Calculated properties

crystal; method; remark; energy change for site exchange with a surface atom [eV]
a single Ru adatom on Cu(100) with Zn in a quarter of its top layer; r2SCAN+rVV10; the added element's arrangement is assumed; -0.899
single Mo adatom on Ta(110) with 0.25 ML Sn substituted into the top layer; r2SCAN+rVV10; the added element's arrangement is assumed; -1.707